DFT results

formula & symmetry & method & formation energy from the elements [eV per atom] \\
\hline
sodium erbium fluoride & P3 & r2SCAN & -4.05 \\